Simulation summary

Task: estimate the r2SCAN+rVV10 result for the Mo/o-Hf0.5Zr0.5O2/Mo stack in short circuit ((001)-oriented Pca2_1 film, (110)-oriented metal) (8 cation planes thick, ordered alloy, bcc Mo strained to fit the film, abrupt single-domain model, polarization counted from cubic fluorite, with 1/2 H added for each outermost cation at its top interface, polarized away from the top interface, planes counted from the interface that the polarization points away from) (remark: not checked against measurements).
Answer: cation–anion polar displacement along the film normal in cation plane 2 0.27 Å, cation–anion polar displacement along the film normal in cation plane 3 0.28 Å, cation–anion polar displacement along the film normal in cation plane 4 0.29 Å, cation–anion polar displacement along the film normal in cation plane 5 0.29 Å, cation–anion polar displacement along the film normal in cation plane 6 0.29 Å and cation–anion polar displacement along the film normal in cation plane 7 0.29 Å

Q: What does r2SCAN+rVV10 give for a shorted capacitor of polar (Pca21) Hf0.5Zr0.5O2 (001) between W(110) electrodes (8 cation planes thick, ordered alloy, bcc W strained to fit the film, abrupt single-domain model, polarization counted from cubic fluorite, with Ta in place of all the outermost cations and 1/2 O added for each outermost cation at its top interface, polarized toward the top interface, planes counted from the interface that the polarization points away from) (remark: not checked against measurements)?
A: The cation–anion polar displacement along the film normal in cation plane 2 is 0.26 Å, the cation–anion polar displacement along the film normal in cation plane 3 is 0.28 Å, the cation–anion polar displacement along the film normal in cation plane 4 is 0.28 Å, the cation–anion polar displacement along the film normal in cation plane 5 is 0.28 Å, the cation–anion polar displacement along the film normal in cation plane 6 is 0.29 Å and the cation–anion polar displacement along the film normal in cation plane 7 is 0.29 Å.